First-principles data

A surface Ru atom (bonded to 9 Ru, and to N and C of the adsorbate; 0.1 Å above the adsorbate-free surface's top heavy atom; one of 2 alike) beside intact adsorbed 1,2,4-triazole on pristine Ru(0001) (coverage 0.99 per nm²) was studied in RPBE ΔSCF on r2SCAN+rVV10 geometries (remark: its lab check passed, but had no case like this), where its binding energy Eb of the ruthenium 3d5/2 level with respect to the Fermi energy after calibration to one experimental line equals 279.76 eV and its ruthenium 3d5/2 core-electron binding energy shift (ΔCEBE) from the same level in the substrate equals -0.24 eV.